First-principles data

Q: What does PBEsol give for AgInGe2O6 [R-3]?
A: The enthalpy of formation is -1.37 eV per atom.

Q: What does revTPSS give for monoclinic Sc2Sb2Se3Te3 [Pm] (remark: doubtful: it includes the strain energy of another functional's geometry)?
A: The enthalpy of formation is -0.84 eV per atom.

Q: What does PET-OMAD-S (machine-learned potential) give for ZnGeN2 [R3m]?
A: The enthalpy of formation is -0.16 eV per atom.

Q: What does PBEsol give for Ba3Sr2CdO6 [Pmmm] (remark: doubtful)?
A: The enthalpy of formation is -2.36 eV per atom.

Q: What does PET-MAD-S 1.6 (machine-learned potential) give for orthorhombic CsBaI3 [Pnma] (remark: doubtful: a label or description may not fit the structure that was computed)?
A: The enthalpy of formation is -2.14 eV per atom.

Task: estimate the PBE result for rhombohedral MgInAlO4 [R3m] (remark: doubtful: it includes the strain energy of another functional's geometry).
Answer: enthalpy of formation -2.33 eV per atom

Task: estimate the PBEsol result for ZrTi3Co4Sb4 [P-43m].
Answer: enthalpy of formation -0.73 eV per atom

Task: estimate the PET-OMat-S (machine-learned potential) result for trigonal Si5GeC6 [P31m].
Answer: enthalpy of formation -0.15 eV per atom

Task: estimate the MS2 result for rock salt ZnO (remark: doubtful: it includes the strain energy of another functional's geometry).
Answer: enthalpy of formation -1.37 eV per atom
When ZnO (zincite, P63mc) is measured, the formation enthalpy is -348 kJ/mol (298 K).

Task: estimate the PET-OMAD-S (machine-learned potential) result for WMo2Si6 [C222].
Answer: enthalpy of formation -0.52 eV per atom

Task: estimate the r2SCAN result for monoclinic Ta3VSe8 [C2/m] (remark: doubtful: it includes the strain energy of another functional's geometry).
Answer: enthalpy of formation -0.86 eV per atom

Q: What does WC give for BaSrCu4O4 [I-4m2] (remark: doubtful: it includes the strain energy of another functional's geometry)?
A: The enthalpy of formation is -1.35 eV per atom.

Q: What does PBEsol give for a freestanding sheet of Pb2TeSe?
A: The enthalpy of formation is -0.32 eV per atom.

Task: estimate the rSCAN result for scheelite-type LuVO4 [I41/a] (remark: doubtful: it includes the strain energy of another functional's geometry).
Answer: enthalpy of formation -3.28 eV per atom

Task: estimate the PBEsol result for tetragonal RbAlF4 [P4/mbm].
Answer: enthalpy of formation -3.39 eV per atom

Task: estimate the MACE-MPA-0 (machine-learned potential) result for auricupride (AuCu3).
Answer: enthalpy of formation -0.03 eV per atom
Experimentally, it has a formation enthalpy of -26.8 kJ/mol (L12).